Calculations on tetragonal chalcocite (Cu<sub>2</sub>S) (-0.5% strain applied along the [110] axis) with r²SCAN+D3(BJ)-ATM yield an elastic strain energy of 0.087 meV per atom and a uniaxial stress σ (positive in tension) of -0.380 GPa.
With rev-vdW-DF2, we obtain for Al<sub>2</sub>SeTe (space group P3m1) a direction-averaged hole mass m<sub>h</sub> (harmonic mean) of 0.326 m_e.
With PET-MAD-S 1.6 (machine-learned potential), we obtain for PdAuSn8 (space group C222) (-0.75% biaxial strain in the (001) plane) an elastic strain energy of 0.782 meV per atom and a half-trace of the in-plane stress tensor (compression negative) of -0.680 GPa.
Calculations on B<sub>2</sub>FePd (space group Amm2) (in the FeNiB<sub>2</sub> lattice) with PBE yield a magnetization M of 0.26 μB per atom.